Simulation summary

## ZrTaSi₂ (space group Pmn2₁, No. 31)
PBEsol results
density of states within about 0.4 eV of the Fermi energy: 0.433 states/eV per atom

## TaWS₄ (space group P6̄m2, No. 187)
LDA results
density of states within about 0.4 eV of the Fermi energy: 0.332 states/eV per atom